{"formula": "hydrogen-terminated silicon (111) surface (one H per topmost atom) after replacing 2.6 hydrogen atoms per square nanometer with bromine", "case": "recoil ejection of SiBr from the surface, 18.73 eV center-of-mass recoil of SiBr along the outward normal, with its Si atom 2.25 Å below the highest atom and 3 Si-Si bonds to the substrate, cell area 1.15 nm², T = 0 K, one trajectory", "xc": "r²SCAN molecular dynamics", "magnetic moment within the SiBr's atomic spheres (at 9.1 fs) [μB]": 0.00, "magnetic moment within the SiBr's atomic spheres (at 18.58 fs) [μB]": 0.00, "magnetic moment within the SiBr's atomic spheres (at 28.37 fs) [μB]": 0.00, "magnetic moment within the SiBr's atomic spheres (at 38.53 fs) [μB]": 0.22, "magnetic moment within the SiBr's atomic spheres (at 50.91 fs) [μB]": 0.14, "magnetic moment within the SiBr's atomic spheres (at 62.08 fs) [μB]": 0.15}